First-principles data

Q: What does LAK on r2SCAN geometries give for a Zn atom (bonded to 4 O; 3.21 Å from the defect) at an O vacancy holding one H (charge -1; as H on metal; the missing O was bonded to 1 Ga and 2 Zn; nearest metals Ga at 1.7 Å, Zn at 1.9 Å, Zn at 2.1 Å, Ga at 3.2 Å and Ga at 3.6 Å) in amorphous InGaZnO4 (remark: such values missed their lab check; a learned potential made the glass; it may ionize in a larger cell; metals trap two of the electrons, and in HSE06 such forms are almost never as stable as charge +1)?
A: The ⁶⁷Zn quadrupolar coupling constant C_Q is -18.6 MHz.

Q: What does LAK on r2SCAN geometries give for a Zn atom (bonded to 4 O at 1.95 to 2.06 Å) in amorphous In-Ga-Zn-O (In:Ga:Zn = 5:1:6) (defect-free quenched configuration #4) (remark: such values missed their lab check; a learned potential made the glass)?
A: The ⁶⁷Zn quadrupolar coupling constant C_Q is -20.4 MHz.

Task: estimate the LAK on r2SCAN geometries result for a Zn atom (bonded to 3 O and 1 H; to 4 O without the defect; 1.73 Å from the defect) at an O vacancy holding one H (charge +1; as H on metal; the missing O was bonded to 4 Zn; nearest metals Zn at 2.1 Å, Zn at 2.3 Å, Zn at 2.4 Å, Zn at 2.6 Å and Zn at 3.3 Å) in amorphous In-Ga-Zn-O (In:Ga:Zn = 1:1:4) (remark: such values missed their lab check; a learned potential made the glass; includes a lasting rearrangement of the glass).
Answer: ⁶⁷Zn quadrupolar coupling constant C_Q -17.6 MHz

Task: estimate the r2SCAN result for a Zn atom (bonded to 4 O; 3.79 Å from the defect) at an O vacancy holding two H (charge +2; as one H on metal and a hydroxyl; the missing O was bonded to 3 In and 1 Ga; nearest metals Ga at 1.8 Å, In at 2.3 Å, In at 2.5 Å, In at 2.5 Å and Ga at 3.6 Å) in amorphous In-Ga-Zn-O (In:Ga:Zn = 2:1:2) (remark: such values missed their lab check; a learned potential made the glass).
Answer: ⁶⁷Zn quadrupolar coupling constant C_Q 8.6 MHz and electric-field-gradient (EFG) asymmetry η 0.79

Task: estimate the LAK on r2SCAN geometries result for a Zn atom (bonded to 4 O; 3.49 Å from the defect) at interstitial H (charge -1; as H on metal; nearest metals Ga at 1.6 Å, Zn at 1.9 Å, Ga at 2.5 Å, Zn at 3.2 Å and Zn at 3.5 Å) in amorphous In-Ga-Zn-O (In:Ga:Zn = 1:3:6) (remark: such values missed their lab check; a learned potential made the glass; usually not the lowest form at this charge).
Answer: ⁶⁷Zn quadrupolar coupling constant C_Q 24.5 MHz

Task: estimate the r2SCAN result for a Zn atom (bonded to 4 O at 1.94 to 2.10 Å) in amorphous In-Ga-Zn oxide (In:Ga:Zn = 3:1:2) (defect-free, quenched sample 4) (remark: such values missed their lab check; a learned potential made the glass).
Answer: ⁶⁷Zn quadrupolar coupling constant C_Q 16.2 MHz and electric-field-gradient (EFG) asymmetry η 0.75

Task: estimate the HSE06 on r2SCAN geometries result for a Zn atom (bonded to 4 O; to 5 O without the defect; 3.52 Å from the defect) at an O vacancy holding two H (charge 0; as two H on metals; the missing O was bonded to 3 In and 1 Zn; nearest metals Zn at 1.9 Å, In at 2.1 Å, In at 2.2 Å, In at 2.7 Å and Zn at 3.2 Å) in amorphous In-Zn oxide (In:Zn = 1:1) (remark: such values missed their lab check; a learned potential made the glass; the sign means little, as η is near 1).
Answer: ⁶⁷Zn quadrupolar coupling constant C_Q 19.4 MHz

Task: estimate the r2SCAN with semicore states result for a Zn atom (bonded to 4 O at 1.95 to 2.17 Å) in amorphous In-Ga-Zn-O (In:Ga:Zn = 1:1:2) (defect-free quenched configuration #4) (remark: such values missed their lab check; a learned potential made the glass).
Answer: ⁶⁷Zn quadrupolar coupling constant C_Q 23.6 MHz

Task: estimate the r2SCAN result for a Zn atom (bonded to 4 O at 1.90 to 2.10 Å) in amorphous In-Zn-O with In:Zn = 1:3 (defect-free quenched configuration #3) (remark: such values missed their lab check; a learned potential made the glass; the sign means little, as η is near 1).
Answer: ⁶⁷Zn quadrupolar coupling constant C_Q -18.3 MHz and electric-field-gradient (EFG) asymmetry η 0.98